Calculated properties

* the gas-phase reaction [BeEt2]2 → 2 BeEt2: a collision-limit estimate on PBE0-D3(BJ) (remark: not checked against measurements) log10 of an upper bound on the high-pressure rate constant in s⁻¹ (200 °C) 7.7, log10 of an upper bound on the high-pressure rate constant in s⁻¹ (300 °C) 9.8, log10 of an upper bound on the high-pressure rate constant in s⁻¹ (400 °C) 11.3
* gas-phase reaction GaEt → Ga + Et: a collision-limit estimate on CCSD(T)//PBE0-D3(BJ) (remark: not checked against measurements) log10 of an upper bound on the high-pressure rate constant in s⁻¹ (200 °C) -9.6, log10 of an upper bound on the high-pressure rate constant in s⁻¹ (300 °C) -5.1, log10 of an upper bound on the high-pressure rate constant in s⁻¹ (400 °C) -1.9
* gas-phase reaction [Pb(OH)2]2 → 2 Pb(OH)2: a collision-limit estimate on ωB97M-V//PBE0-D3(BJ) (remark: not checked against measurements) log10 of an upper bound on the high-pressure rate constant in s⁻¹ (200 °C) 0.2, log10 of an upper bound on the high-pressure rate constant in s⁻¹ (300 °C) 3.4, log10 of an upper bound on the high-pressure rate constant in s⁻¹ (400 °C) 5.7
* gas-phase reaction B(NMe2)2(OH) → B(NMe2)2 + OH: a collision-limit estimate on ωB97M-V//PBE0-D3(BJ) (remark: not checked against measurements) log10 of an upper bound on the high-pressure rate constant in s⁻¹ (200 °C) -47.1, log10 of an upper bound on the high-pressure rate constant in s⁻¹ (300 °C) -35.7, log10 of an upper bound on the high-pressure rate constant in s⁻¹ (400 °C) -27.6
* gas-phase reaction GeMe3F → GeMe3 + F: a collision-limit estimate on ωB97M-V//PBE0-D3(BJ) (remark: not checked against measurements) log10 of an upper bound on the high-pressure rate constant in s⁻¹ (200 °C) -44.4, log10 of an upper bound on the high-pressure rate constant in s⁻¹ (300 °C) -33.6, log10 of an upper bound on the high-pressure rate constant in s⁻¹ (400 °C) -26.0
* gas-phase reaction Si(NMe2)3(OSiH3) → Si(NMe2)2(OSiH3) + NMe2: a collision-limit estimate on r²SCAN-D4//PBE0-D3(BJ) (remark: not checked against measurements) log10 of an upper bound on the high-pressure rate constant in s⁻¹ (200 °C) -21.6, log10 of an upper bound on the high-pressure rate constant in s⁻¹ (300 °C) -14.3, log10 of an upper bound on the high-pressure rate constant in s⁻¹ (400 °C) -9.2
* gas-phase reaction AlMe2Ph → AlMe2 + Ph: a collision-limit estimate on PBE0-D3(BJ) (remark: not checked against measurements) log10 of an upper bound on the high-pressure rate constant in s⁻¹ (200 °C) -22.4, log10 of an upper bound on the high-pressure rate constant in s⁻¹ (300 °C) -15.2, log10 of an upper bound on the high-pressure rate constant in s⁻¹ (400 °C) -10.1
* gas-phase reaction MoCl4(OiPr) → MoCl3(OiPr) + Cl: a collision-limit estimate on r²SCAN-D4//PBE0-D3(BJ) (remark: not checked against measurements) log10 of an upper bound on the high-pressure rate constant in s⁻¹ (200 °C) -11.4, log10 of an upper bound on the high-pressure rate constant in s⁻¹ (300 °C) -6.5, log10 of an upper bound on the high-pressure rate constant in s⁻¹ (400 °C) -3.0
* gas-phase reaction HfF2(OH)2 → HfF2(OH) + OH: a collision-limit estimate on CCSD(T)//PBE0-D3(BJ) (remark: not checked against measurements) log10 of an upper bound on the high-pressure rate constant in s⁻¹ (200 °C) -44.1, log10 of an upper bound on the high-pressure rate constant in s⁻¹ (300 °C) -33.4, log10 of an upper bound on the high-pressure rate constant in s⁻¹ (400 °C) -25.9
* gas-phase reaction GeCp2 → GeCp + Cp: a collision-limit estimate on r²SCAN-D4//PBE0-D3(BJ) (remark: not checked against measurements) log10 of an upper bound on the high-pressure rate constant in s⁻¹ (200 °C) -8.8, log10 of an upper bound on the high-pressure rate constant in s⁻¹ (300 °C) -3.9, log10 of an upper bound on the high-pressure rate constant in s⁻¹ (400 °C) -0.4
* gas-phase reaction [Be(OH)2]2 → 2 Be(OH)2: a collision-limit estimate on ωB97M(2)//PBE0-D3(BJ) (remark: not checked against measurements) log10 of an upper bound on the high-pressure rate constant in s⁻¹ (200 °C) -4.5, log10 of an upper bound on the high-pressure rate constant in s⁻¹ (300 °C) -0.4, log10 of an upper bound on the high-pressure rate constant in s⁻¹ (400 °C) 2.5
* the gas-phase reaction AlBr → Al + Br: a collision-limit estimate on ωB97M(2)//PBE0-D3(BJ) (remark: not checked against measurements) log10 of an upper bound on the high-pressure rate constant in s⁻¹ (200 °C) -33.7, log10 of an upper bound on the high-pressure rate constant in s⁻¹ (300 °C) -25.2, log10 of an upper bound on the high-pressure rate constant in s⁻¹ (400 °C) -19.2
* gas-phase reaction Rh(allyl)(C2H4)2 → Rh(C2H4)2 + allyl: a collision-limit estimate on PBE0-D3(BJ) (remark: not checked against measurements) log10 of an upper bound on the high-pressure rate constant in s⁻¹ (200 °C) -7.8, log10 of an upper bound on the high-pressure rate constant in s⁻¹ (300 °C) -3.0, log10 of an upper bound on the high-pressure rate constant in s⁻¹ (400 °C) 0.3
* the gas-phase reaction HfCl(NMe2)3 → Hf(NMe2)3 + Cl: a collision-limit estimate on PBE0-D3(BJ) (remark: not checked against measurements) log10 of an upper bound on the high-pressure rate constant in s⁻¹ (200 °C) -42.3, log10 of an upper bound on the high-pressure rate constant in s⁻¹ (300 °C) -31.9, log10 of an upper bound on the high-pressure rate constant in s⁻¹ (400 °C) -24.6
* the gas-phase reaction [AgMe]2 → 2 AgMe: a collision-limit estimate on r²SCAN-D4//PBE0-D3(BJ) (remark: not checked against measurements) log10 of an upper bound on the high-pressure rate constant in s⁻¹ (200 °C) 6.1, log10 of an upper bound on the high-pressure rate constant in s⁻¹ (300 °C) 7.8, log10 of an upper bound on the high-pressure rate constant in s⁻¹ (400 °C) 9.0
* gas-phase reaction SiH(NMe2)3 → Si(NMe2)3 + H: a collision-limit estimate on PBE0-D3(BJ) (remark: not checked against measurements) log10 of an upper bound on the high-pressure rate constant in s⁻¹ (200 °C) -23.8, log10 of an upper bound on the high-pressure rate constant in s⁻¹ (300 °C) -16.6, log10 of an upper bound on the high-pressure rate constant in s⁻¹ (400 °C) -11.6
* gas-phase reaction Ti(CF3)(OMe)3 → Ti(CF3)(OMe)2 + OMe: a collision-limit estimate on CCSD(T)//PBE0-D3(BJ) (remark: not checked against measurements; a species has a lower, rearranged form) log10 of an upper bound on the high-pressure rate constant in s⁻¹ (200 °C) -26.4, log10 of an upper bound on the high-pressure rate constant in s⁻¹ (300 °C) -18.3, log10 of an upper bound on the high-pressure rate constant in s⁻¹ (400 °C) -12.6
* gas-phase reaction Nb(NEt2)5 → Nb(NEt2)4 + NEt2: a collision-limit estimate on ωB97M(2)//PBE0-D3(BJ) (remark: not checked against measurements) log10 of an upper bound on the high-pressure rate constant in s⁻¹ (200 °C) -0.9, log10 of an upper bound on the high-pressure rate constant in s⁻¹ (300 °C) 3.0, log10 of an upper bound on the high-pressure rate constant in s⁻¹ (400 °C) 5.8
* gas-phase reaction Y(NMe2)3 → Y(NMe2)2 + NMe2: a collision-limit estimate on r²SCAN-D4//PBE0-D3(BJ) (remark: not checked against measurements) log10 of an upper bound on the high-pressure rate constant in s⁻¹ (200 °C) -15.4, log10 of an upper bound on the high-pressure rate constant in s⁻¹ (300 °C) -9.3, log10 of an upper bound on the high-pressure rate constant in s⁻¹ (400 °C) -5.1
* the gas-phase reaction AlMe2(Me-amd) → AlMe2 + Me-amd, Me-amd: N,N'-dimethylacetamidinato: a collision-limit estimate on ωB97M-V//PBE0-D3(BJ) (remark: not checked against measurements) log10 of an upper bound on the high-pressure rate constant in s⁻¹ (200 °C) -36.0, log10 of an upper bound on the high-pressure rate constant in s⁻¹ (300 °C) -26.3, log10 of an upper bound on the high-pressure rate constant in s⁻¹ (400 °C) -19.4
* gas-phase reaction Zr(vinyl)(OMe)3 → Zr(OMe)3 + vinyl: a collision-limit estimate on PBE0-D3(BJ) (remark: not checked against measurements) log10 of an upper bound on the high-pressure rate constant in s⁻¹ (200 °C) -16.1, log10 of an upper bound on the high-pressure rate constant in s⁻¹ (300 °C) -9.9, log10 of an upper bound on the high-pressure rate constant in s⁻¹ (400 °C) -5.5
* the gas-phase reaction WF3Cl3 → WF3Cl2 + Cl: a collision-limit estimate on PBE0-D3(BJ) (remark: not checked against measurements) log10 of an upper bound on the high-pressure rate constant in s⁻¹ (200 °C) -11.2, log10 of an upper bound on the high-pressure rate constant in s⁻¹ (300 °C) -6.2, log10 of an upper bound on the high-pressure rate constant in s⁻¹ (400 °C) -2.7
* gas-phase reaction InH2I → InHI + H: a collision-limit estimate on ωB97M(2)//PBE0-D3(BJ) (remark: not checked against measurements) log10 of an upper bound on the high-pressure rate constant in s⁻¹ (200 °C) -14.8, log10 of an upper bound on the high-pressure rate constant in s⁻¹ (300 °C) -9.3, log10 of an upper bound on the high-pressure rate constant in s⁻¹ (400 °C) -5.4
* the gas-phase reaction SiMe2(NH2)2 → SiMe(NH2)2 + Me: a collision-limit estimate on ωB97M-V//PBE0-D3(BJ) (remark: not checked against measurements) log10 of an upper bound on the high-pressure rate constant in s⁻¹ (200 °C) -24.6, log10 of an upper bound on the high-pressure rate constant in s⁻¹ (300 °C) -17.0, log10 of an upper bound on the high-pressure rate constant in s⁻¹ (400 °C) -11.7
* gas-phase reaction AuMe(PH3) → AuMe + PH3: a collision-limit estimate on ωB97M-V//PBE0-D3(BJ) (remark: not checked against measurements) log10 of an upper bound on the high-pressure rate constant in s⁻¹ (200 °C) 1.3, log10 of an upper bound on the high-pressure rate constant in s⁻¹ (300 °C) 4.0, log10 of an upper bound on the high-pressure rate constant in s⁻¹ (400 °C) 5.9
* gas-phase reaction HfFCl3 → HfCl3 + F: a collision-limit estimate on CCSD(T)//PBE0-D3(BJ) (remark: not checked against measurements) log10 of an upper bound on the high-pressure rate constant in s⁻¹ (200 °C) -56.5, log10 of an upper bound on the high-pressure rate constant in s⁻¹ (300 °C) -43.7, log10 of an upper bound on the high-pressure rate constant in s⁻¹ (400 °C) -34.8
* gas-phase reaction Fe(CO)4(PH3) → Fe(CO)4 + PH3: a collision-limit estimate on CCSD(T)//PBE0-D3(BJ) (remark: not checked against measurements; a ground state's spin is unsure; the program warned about an electronic state; a large T1 diagnostic) log10 of an upper bound on the high-pressure rate constant in s⁻¹ (200 °C) 0.7, log10 of an upper bound on the high-pressure rate constant in s⁻¹ (300 °C) 3.9, log10 of an upper bound on the high-pressure rate constant in s⁻¹ (400 °C) 6.2
* gas-phase reaction SbPhCl2 → SbCl2 + Ph: a collision-limit estimate on r²SCAN-D4//PBE0-D3(BJ) (remark: not checked against measurements) log10 of an upper bound on the high-pressure rate constant in s⁻¹ (200 °C) -9.5, log10 of an upper bound on the high-pressure rate constant in s⁻¹ (300 °C) -4.5, log10 of an upper bound on the high-pressure rate constant in s⁻¹ (400 °C) -1.0
* the gas-phase reaction Sc(dmp)3 → Sc(dmp)2 + dmp, dmp: 3-dimethylaminopropyl: a collision-limit estimate on r²SCAN-D4//PBE0-D3(BJ) (remark: not checked against measurements; the functionals disagree widely) log10 of an upper bound on the high-pressure rate constant in s⁻¹ (200 °C) -9.0, log10 of an upper bound on the high-pressure rate constant in s⁻¹ (300 °C) -3.5, log10 of an upper bound on the high-pressure rate constant in s⁻¹ (400 °C) 0.3
* the gas-phase reaction Ge(triaz)2 → Ge(triaz) + triaz, triaz: 1,3-diisopropyltriazenido: a collision-limit estimate on PBE0-D3(BJ) (remark: not checked against measurements) log10 of an upper bound on the high-pressure rate constant in s⁻¹ (200 °C) -7.4, log10 of an upper bound on the high-pressure rate constant in s⁻¹ (300 °C) -2.2, log10 of an upper bound on the high-pressure rate constant in s⁻¹ (400 °C) 1.3
* gas-phase reaction Si(NMe2)(OiPr)3 → Si(NMe2)(OiPr)2 + OiPr: a collision-limit estimate on ωB97M(2)//PBE0-D3(BJ) (remark: not checked against measurements) log10 of an upper bound on the high-pressure rate constant in s⁻¹ (200 °C) -37.1, log10 of an upper bound on the high-pressure rate constant in s⁻¹ (300 °C) -27.0, log10 of an upper bound on the high-pressure rate constant in s⁻¹ (400 °C) -19.8
* the gas-phase reaction TeMeCl → TeMe + Cl: a collision-limit estimate on CCSD(T)//PBE0-D3(BJ) (remark: not checked against measurements; spin-orbit coupling is treated only roughly) log10 of an upper bound on the high-pressure rate constant in s⁻¹ (200 °C) -11.8, log10 of an upper bound on the high-pressure rate constant in s⁻¹ (300 °C) -7.0, log10 of an upper bound on the high-pressure rate constant in s⁻¹ (400 °C) -3.6